Simulation summary

* CoMnNaRbSe₃ (space group Cm): r2SCAN atomic volume 26.9 Å³ per atom
* CuF₇SrZn (space group P2₁): r2SCAN atomic volume 12.2 Å³ per atom